Simulation summary

[HSE06] N_O near the SiO2/GaN polar-face interfaces, 2.0 Å on the SiO2 side of interface 2 (N-face GaN(000-1)/a-SiO2), 1 Ga + 1 Si coordinated site (remark: one site in one model; this method missed its lab check): vertical level above valence band of GaN (charge +2 to +1) = 2.01 eV, relaxation energy after the vertical transition (charge +2 to +1) = 1.29 eV, vertical level above valence band of GaN (charge +1 to +2) = -0.17 eV, relaxation energy after the vertical transition (charge +1 to +2) = 0.90 eV, mass-weighted displacement ΔQ between the charge states (+2/+1) = 2.6 amu^½ Å
[HSE06] Al vacancy in the interfacial region of pseudomorphic Al0.5Ga0.5N on GaN(0001), depth 4.1 Å in Al0.5Ga0.5N from interface 1, GaN Ga-face (0001) contacting Al0.5Ga0.5N, bonded to 4 N (remark: one site in one model; this method missed its lab check; includes rebonding): vertical level above valence band of GaN (charge -2 to -3) = 2.90 eV, relaxation energy after the vertical transition (charge -2 to -3) = 0.82 eV, vertical level above valence band of GaN (charge -3 to -2) = 1.50 eV, relaxation energy after the vertical transition (charge -3 to -2) = 0.58 eV, mass-weighted displacement ΔQ between the charge states (-2/-3) = 2.2 amu^½ Å
[HSE06] Ga vacancy near the pseudomorphic Al0.25Ga0.75N/GaN(0001) interface, 4.2 Å into the GaN from interface 2 (N-face (000-1) GaN against Al0.25Ga0.75N), site bonded to 4 N (remark: one site in one model; a metastable level; the defect moves or rebonds away from this site; a broken-symmetry spin state; this method missed its lab check; includes rebonding): vertical level above valence band of GaN (charge +2 to +1) = 2.00 eV, relaxation energy after the vertical transition (charge +2 to +1) = 1.05 eV, mass-weighted displacement ΔQ between the charge states (+2/+1) = 12.0 amu^½ Å